DFT results

W2Mo2S7Te [Pm], substitutional I impurity at the Te site (ITe), 1 in 4 by HSE06+D3(BJ) (remark: doubtful: it includes the strain energy of another functional's geometry) -> substitution energy 1.13 eV
BaAuCu [P-6m2], neutral antisite Au on the Cu sublattice (AuCu), 24-atom cell, from the pure elements by HSE (remark: doubtful: it includes the strain energy of another functional's geometry) -> formation energy -0.75 eV
Hf2Zr2Ti3N7 [R3m] by r2SCAN+rVV10 -> density of states within about 0.4 eV of the Fermi level 0.357 states/eV per atom
scheelite-type CaMoO4 [I4_1/a], substitutional vanadium impurity at the Ca site, 1 in 8 by optB88-vdW -> net spin moment of the cell 3 μB, largest spin moment on one atom 2.508 μB
Cu3AgSi2Se6 [P1] by HSE -> computed band gap 0.53 eV
La2BiSbTe2 [P-4m2] by HSE12 -> computed gap between filled and empty levels 0.113 eV
Cs2Cd2Br5Cl [I4/mmm] by HSE06@PBE -> computed band gap 1.88 eV
In2AlPAs2 [I-4m2], (100) surface, 8.3 Å film by SCAN+rVV10 -> electron affinity 3.94 eV
BaMgAu2Al2 (11-20) surface [P-3m1], 6.7 Å film by mBEEF -> work function 3.77 eV
Na2HgSnSe4 (100) surface [I-4], 16.8 Å film by TM -> electron affinity 4.20 eV
Ti2MoGa2 [P4/mbm] by r²SCAN -> lattice constant a 6.769 Å, lattice constant c 3.416 Å, density 7.025 g/cm³, mean distance to the nearest neighbour 2.522 Å, shortest distance between two atoms 2.436 Å
Ca4TeSF4 [Cmmm] by mBEEF -> volume 18.8 Å³ per atom